Relaxed structures from a DFT study of the gas-phase oxidative addition Rh(Me-amd)(CO) + HBr → RhH(Me-amd)Br(CO); Me-amd: N,N'-dimethylacetamidinate

They can include metastable forms and fragments. Learned potentials proposed many of the starting structures.

A free molecule (1 Br, 5 C, 10 H, 2 N, 1 O and 1 Rh atoms, singlet), relaxed in ωB97X-D3(BJ):
20
pbc="F F F"
Rh -0.378 1.686 -0.342
Br -1.911 3.247 0.714
C -1.058 -0.058 2.322
H -1.823 -0.849 2.229
H -1.562 0.861 2.652
H -0.339 -0.354 3.105
N -0.395 0.221 1.071
C 0.207 -0.648 0.279
C 0.305 -2.128 0.511
H 1.316 -2.488 0.271
H 0.077 -2.378 1.555
H -0.407 -2.66 -0.139
N 0.685 -0.01 -0.79
C 1.068 -0.66 -2.02
H 1.704 0.019 -2.608
H 0.198 -0.936 -2.646
H 1.652 -1.575 -1.826
C -0.186 2.852 -1.811
O -0.047 3.568 -2.682
H 0.893 2.291 0.152

The reactants' complex (1 Br, 5 C, 10 H, 2 N, 1 O and 1 Rh atoms, singlet), relaxed in ωB97X-D3(BJ):
20
pbc="F F F"
Rh -0.034 -1.663 -0.396
C 0.268 0.892 -2.267
H 0.042 0.311 -3.173
H -0.179 1.893 -2.396
H 1.366 1.01 -2.208
N -0.287 0.209 -1.121
C -0.256 0.729 0.105
C 0.12 2.156 0.394
H 1.211 2.278 0.297
H -0.173 2.455 1.408
H -0.356 2.833 -0.329
N -0.538 -0.196 1.014
C -0.344 0.029 2.429
H 0.698 0.293 2.692
H -0.596 -0.892 2.975
H -1.006 0.825 2.814
C 0.37 -2.581 -1.934
O 0.625 -3.12 -2.917
Br 0.216 -3.625 1.122
H -1.148 -3.837 1.491
